DFT results

## ordered Si0.5Ge0.5 (Ama2, #40), (010) face, 11.1-Å-thick slab passivated with hydrogen
r2SCAN results
centre-to-centre vertical distance between the film's highest and lowest atoms other than hydrogen: 9.645 Å
shortest distance between non-H atoms: 2.345 Å

## hexagonal diamond Si (P63/mmc, #194), (11-20) face, 7.6-Å-thick slab passivated with hydrogen
LDA results
centre-to-centre vertical distance between the film's highest and lowest atoms other than hydrogen: 5.680 Å
shortest distance between non-H atoms: 2.331 Å

## 4H-Ge (P63/mmc, #194), (0001) face, 6.6-Å-thick slab passivated with hydrogen
PBEsol results
centre-to-centre vertical distance between the film's highest and lowest atoms other than hydrogen: 3.993 Å
shortest distance between non-H atoms: 2.435 Å

## 2H-CSi, (10-10) face, 16.0-Å-thick slab passivated with hydrogen
PBEsol results
centre-to-centre vertical distance between the film's highest and lowest atoms other than hydrogen: 14.16 Å
shortest distance between non-H atoms: 1.872 Å